r2SCAN gives O4Sr5 [P-3m1] a net magnetization of 0.0 Bohr magnetons per atom.
r²SCAN+rVV10 gives Ni4P3Ti2 [Pnma] an E_form of -0.9 eV per atom.
r²SCAN+U gives Mg3O24P6V4 [P-1] an E_form of -2.7 eV per atom.
r2SCAN predicts that AgF6NaSi [P2_12_12_1] has a calculated density of 3.72 g/cm3, an energy relative to competing phases of 5 meV atom⁻¹ and a cohesive energy (E_coh) of 4.44 eV per atom.
r2SCAN predicts that Ge3SrW5 [P-3m1] has a volume per atom of 19 Å³/atom.
r2SCAN gives BiNb6W(211) [Pm-3] a WF of 3.9 eV.
r2SCAN predicts that Fe2TiSb [Fm-3m] has a calculated band-gap energy of 0.0 eV.
r2SCAN predicts that beta-cristobalite AlO4P [F-43m] has a net magnetization of 0.0 Bohr magnetons per atom.